DFT results

We ran BEEF-vdW on a Bi(Se) center in zinc-blende BeSe (space group F-43m) (site fraction 1/27) and found that its M_tot per cell is 0.997 μ_B and its max. atomic spin moment ms is 0.275 μ_B. We ran r²SCAN on a Sn(In) center (site 1 of 2) in Sc4NiIn3 (space group P4/mmm) (site fraction 1/12) (remark: doubtful) and found that its M_tot per cell is 4.506 μ_B. We ran GAM on a V(Na)^{0} center (16-fold site) in Na6CoSe4 (space group P6_3mc) (44-site supercell) and found that its M_tot per cell is 13 μ_B and its max. atomic spin moment ms is 2.313 μ_B. When an As(Se) center (site 1 of 2) in Hg4SSe3 (space group Pmn2_1) (site fraction 1/12) is calculated with r²SCAN+D3(BJ) (remark: doubtful), the M_tot per cell is 0.462 μ_B and the max. atomic spin moment ms is 0.080 μ_B. When S substituting for Cl (site 3 of 3) in ReCl3 (space group R-3m) (1 in 18) is calculated with r²SCAN+rVV10, the M_tot per cell is 1 μ_B and the max. atomic spin moment ms is 0.351 μ_B. When B substituting for Ge in clinopyroxene MgGeO3 (space group C2/c) (12.5% B) is calculated with PBEsol, the M_tot per cell is 1 μ_B and the max. atomic spin moment ms is 0.438 μ_B. We ran PBEsol on a Cd(In) center in InAl4P5 (space group I-4m2) (site fraction 1/5) (remark: doubtful) and found that its M_tot per cell is 0.426 μ_B and its max. atomic spin moment ms is 0.031 μ_B. When a Cu(W) center (4-fold site) in La2W3O12 (space group C2/c) (site fraction 1/6) is calculated with r²SCAN, the M_tot per cell is 1 μ_B and the max. atomic spin moment ms is 0.628 μ_B. We ran BEEF-vdW on a Br(S) center in Cs2TaSI5 (space group I4mm) (site fraction 1/4) and found that its M_tot per cell is 0.906 μ_B and its max. atomic spin moment ms is 0.611 μ_B. When a Si(O) center (site 3 of 3) in MoO3-II (site fraction 1/24) is calculated with r²SCAN (remark: doubtful), the M_tot per cell is 0.445 μ_B and the max. atomic spin moment ms is 0.066 μ_B. We ran optB88-vdW on Al substituting for Pb (site 1 of 2) in KNaPb2Br6 (space group R3) (1 in 6) (remark: doubtful: the moment doesn't fit the electron count, so bands are partly filled on this k-mesh) and found that its M_tot per cell is 0.779 μ_B and its max. atomic spin moment ms is 0.163 μ_B. When a Cr(Si) center in zircon (ZrSiO4) (site fraction 1/8) is calculated with r²SCAN, the M_tot per cell is 2 μ_B. When a V(In)^{0} center (site 1 of 4) in In2GaP2As (space group Cm) (36-site supercell) is calculated with PBEsol (remark: doubtful: it relaxed to a cell whose proportions differ from the given one's by over 8%), the M_tot per cell is 0.479 μ_B and the max. atomic spin moment ms is 0.077 μ_B. When a Pb(Sc) center in Sc6TeO12 (space group R-3) (site fraction 1/12) is calculated with r²SCAN (remark: doubtful: the cell isn't fully relaxed), the M_tot per cell is 1 μ_B and the max. atomic spin moment ms is 0.202 μ_B. When Y substituting for Ti (13-fold site) in Ti2Fe3As2 (space group R3m) (25% Y) is calculated with r²SCAN+rVV10 (remark: doubtful: the moment doesn't fit the electron count, so bands are partly filled on this k-mesh), the M_tot per cell is 8.544 μ_B and the max. atomic spin moment ms is 2.637 μ_B. We ran SOGGA11 on a Ru(In) center in chalcopyrite CuInS2 (space group I-42d) (site fraction 1/8) and found that its M_tot per cell is 0.909 μ_B and its max. atomic spin moment ms is 0.504 μ_B.